DFT results

[ωB97X-D3(BJ)] reactant complex of the gas-phase protolysis MoH2(EtCp)2 + HI → MoH2(EtCp)I + EtCpH, singlet; EtCpH: 1-ethylcyclopentadiene: length of the Mo–C bond that is cleaved in the reaction = 2.23 Å, Mayer bond order (MBO) of the Mo–C bond cleaved during the reaction = 2.40, length of the H–I bond that is cleaved in the reaction = 1.67 Å, Mayer bond order (MBO) of the H–I bond cleaved during the reaction = 0.83, molybdenum–iodine distance for the bond that the reaction forms = 4.21 Å, Mo–I Mayer BO (bond made in the reaction) = 0.06
[ωB97X-D3(BJ)] gas-phase ligand exchange MoCp2Cl2 + Al(CH3)3 → Mo(CH3)Cp2Cl + Al(CH3)2Cl: newly formed Mo–C bond distance in product 1 = 2.21 Å, Mayer bond order between the newly bonded Mo and C atoms in the first product = 0.98, charge on Mo in the first product from Hirshfeld population analysis = 0.49 e, length of the new aluminum–chlorine bond in the second reaction product = 2.11 Å, Al-Cl Mayer BO (bond formed, product 2) = 1.14, Hirshfeld (stockholder) charge on the second product's Al atom = 0.58 e